First-principles data

- gas-phase reaction SiH2Br2 + NH3 → SiH2Br(NH2) + HBr: PBE0-D3(BJ) magnitude of the imaginary vibrational frequency at the first-order saddle point 118 cm-1, interatomic distance between nitrogen and hydrogen in the transition state, for the bond that breaks 1.237 Å, interatomic distance between silicon and bromine in the transition state, for the bond that breaks 3.474 Å, r‡(Br···H), forming 1.735 Å, r‡(Si···N), forming 1.794 Å